Task: estimate the PET-OMat-S (machine-learned potential) result for Sr3NbN3 (Cmcm) (remark: without LO-TO splitting).
Answer: maximum zone-center phonon frequency (no LO-TO splitting) 727 1/cm